First-principles data

With HSE06 ΔSCF on r2SCAN+rVV10 geometries, we obtain for an O atom (bonded to C, and to Al of the surface; O-C 1.24 Å, O-surface Al 1.95 Å) of intact adsorbed dicobalt hexacarbonyl tert-butylacetylene on clean (0001) face of Al2O3 in the alpha phase (coverage 0.73 per nm²) (remark: its lab check passed, but had no case like this; a bond of the surface opens; less sure, as electrons probably drifted into a level that the hole pulls down) an O 1s binding energy (referenced to the vacuum level of the adsorbate-free surface, calibrated to one measured line) of 537.73 eV and an O 1s binding energy shift relative to the substrate peak of 2.49 eV.